Computed values

HISS predicts that chlorine azide (N3Cl) (space group Cmc21, No. 36) (at a pressure of 2 GPa) has a calculated lowest direct bandgap of 4.387 eV. HSE predicts that MgBe2N2 (space group P-3m1, No. 164) has a calculated lowest direct bandgap of 6.637 eV. HSE predicts that Mg2CdHgSe4 (space group Pm, No. 6) ((100) in-plane biaxial strain of +1.5%, no out-of-plane cell relaxation) has a calculated lowest direct bandgap of 1.708 eV. evGW0@PBEsol gives Cs5AuO2Se (space group P4/mmm) a calculated lowest direct bandgap of 2.529 eV. RS-DDH gives SrGeP2O8 (space group C2/m) (+1% uniaxial strain along [010], other dimensions held) a calculated lowest direct bandgap of 8.333 eV. HISS predicts that Sc3InGa2N6 (space group P3m1, No. 156) (constrained to the Sc3InAl2N6 lattice) has a calculated lowest direct bandgap of 2.640 eV. HISS gives K3LuBrCl5 (space group P1, No. 1) (constrained to the Rb3LuBrCl5 lattice) a calculated lowest direct bandgap of 6.544 eV. DD-RSH-CAM predicts that InAl3P3As (space group P3m1) has a calculated lowest direct bandgap of 2.439 eV.